When a shorted metal-ferroelectric-metal structure of Pca2_1 Hf0.5Zr0.5O2(001) with Mo(110) as top and bottom electrodes (8 cation monolayers, ordered alloy, bcc Mo electrodes strained to the film's in-plane lattice, abrupt single-domain, P up relative to a cubic fluorite reference, one H added between cation planes 7 and 8 numbered from the bottom, 1 per 79 Å², neutral supercell) is calculated with r2SCAN+rVV10 (remark: not checked against measurements), the uncorrected formation energy of the extra H referenced to H2 at 0 K is 0.02 eV, the ΔNe (Bader, defect to bottom electrode's own atoms) is -0.07, the Bader electron transfer from the defect to the top electrode atoms is -0.18 and the Bader charge of the added H is -0.59 e.